Calculated properties

Si5GeN8 (space group I-4, no. 82) / revTPSS (remark: doubtful: it includes the strain energy of another functional's geometry) / enthalpy of mixing ΔH_mix from the I-43d end members Si3N4 and Ge3N4 3.646 meV atom⁻¹
Al2InGaP4 (space group P-42m, no. 111) / PBEsol / density 3.499 g cm⁻³ / average distance from each atom to its closest neighbor 2.392 Å / lattice constant a 5.571 Å / unit-cell edge length c 5.542 Å / mean nearest-neighbour (NN) distance of indium for a coordination number of 4 2.510 Å / mean nearest-neighbour (NN) distance of aluminum for a coordination number of 4 2.377 Å